Simulation summary

When La2Pd3Zn4Al [P-4m2, No. 115] is calculated with r2SCAN, the bulk modulus B0 is 92 GPa.

We ran r2SCAN on Ta3VGe2C2 [P3m1] and found that its bulk modulus B0 is 214 GPa.

We ran r2SCAN on SrCu2(BO3)2 [I4/mcm, No. 140] and found that its bulk modulus B0 is 86 GPa.

We ran r2SCAN on Hf4AgIn [Cmmm, No. 65] and found that its bulk modulus B0 is 105 GPa.

We ran r2SCAN on Co2Rh2IrPt2 [C2/m, No. 12] and found that its bulk modulus B0 is 248 GPa.

We ran r2SCAN+U on W3O8 [Cmmm, No. 65] and found that its bulk modulus B0 is 290 GPa.

When Ba2Ca2Bi2S [I4/mmm, No. 139] is calculated with r2SCAN+rVV10, the bulk modulus B0 is 36 GPa.

We ran r2SCAN+U+rVV10 on TiCl3 [C2/c, No. 15] and found that its bulk modulus B0 is 18 GPa.

We ran r2SCAN on YCoPd2Ga4 [R-3m, No. 166] and found that its bulk modulus B0 is 113 GPa.

We ran r2SCAN on ordered Zr2In0.5Al0.5 [C2/m, No. 12] and found that its bulk modulus B0 is 101 GPa.

We ran r2SCAN on V2Pd4Au3 [C2/m, No. 12] and found that its bulk modulus B0 is 163 GPa.

When NiAsP [Pmn21, No. 31] is calculated with r2SCAN, the bulk modulus B0 is 138 GPa.

We ran r2SCAN on Zr6NiSn2 [P-62m, No. 189] and found that its bulk modulus B0 is 117 GPa.

When Sc5Ir6In [Immm, No. 71] is calculated with r2SCAN, the bulk modulus B0 is 184 GPa.

We ran r2SCAN+U on Mn6OF11 [C2, No. 5] and found that its bulk modulus B0 is 104 GPa.

We ran r2SCAN on La4FeOS6 [Cm, No. 8] and found that its bulk modulus B0 is 69 GPa.

When Sr2Bi2O5 [P21/m] is calculated with r2SCAN, the bulk modulus B0 is 50 GPa.

When Sr2Ca4Bi3O2 [I4/mmm] is calculated with r2SCAN+rVV10, the bulk modulus B0 is 47 GPa.

When La3Mg2Pd2Si4 [Immm, No. 71] is calculated with r2SCAN, the bulk modulus B0 is 85 GPa.

When Sr6Y2Al4O15 [C2, No. 5] is calculated with r2SCAN, the bulk modulus B0 is 103 GPa.

When Nb3WMo [C2/m, No. 12] is calculated with r2SCAN, the bulk modulus B0 is 219 GPa.

When SmCrO3 [Pnma] is calculated with r2SCAN+U, the bulk modulus B0 is 201 GPa.

When Ni6RhIr [P-6m2] is calculated with r2SCAN, the bulk modulus B0 is 238 GPa.

When BaBiCuSe3 [P21/m, No. 11] is calculated with r2SCAN+rVV10, the bulk modulus B0 is 46 GPa.